First-principles data

Formula	Symmetry	System	Method	Remark	Result
Al2PSb	P3m1	[11-20] axis strained uniaxially by +1.5%	PBEsol	-	lowest zone-center optical phonon frequency (negative if imaginary) 59.68 cm^-1; directionally averaged lattice thermal conductivity κ_L at 300 K 25.92 W/(m·K); phonon thermal conductivity perpendicular to the c-axis at 300 K 29.55 W/(m·K); c-axis lattice thermal conductivity at 300 K 18.65 W/(m·K); isotropic average of the lattice thermal conductivity tensor at 300 K in the absence of isotopic disorder 26.33 W/(m·K)
wurtzite GaN	P63mc	-	Tersoff (force field)	-	lowest zone-center optical phonon frequency (negative if imaginary) 153.7 cm^-1
Nb2Pt	I4/mcm	+1.6% biaxial strain in the (001) plane, other dimensions held	PBEsol	-	lowest zone-center optical phonon frequency (negative if imaginary) 86.20 cm^-1
monoclinic nitrogen dioxide	P21/c	P = 6 GPa	HSE06+D3	-	lowest zone-center optical phonon frequency (negative if imaginary) 74.42 cm^-1
NbPd2Pt	P4/mmm	-	MACE-MPA-0 (machine-learned potential)	-	lowest zone-center optical phonon frequency (negative if imaginary) 98.18 cm^-1
Mn2FeGe	F-43m	-	HSE06	doubtful	lowest zone-center optical phonon frequency (negative if imaginary) 137.4 cm^-1
Ti2RuPdGa2	P-6m2	P = 12 GPa	HSE06	-	lowest zone-center optical phonon frequency (negative if imaginary) 34.31 cm^-1
Ca2HfOS3	Immm	-	r²SCAN	-	lowest zone-center optical phonon frequency (negative if imaginary) -129.2 cm^-1